Calculated properties

an O dangling bond (backed by one Si) near the interface of SiO2 on Si(111) (4.2 Å into the amorphous SiO2 from interface 1, Fermi level at the VBM of Si, against H2 molecules) was studied in DFT-HSE06 (remark: one site in one model; not checked against measurements), where its formation energy in charge state -1, referenced to the H-passivated site equals 2.82 eV.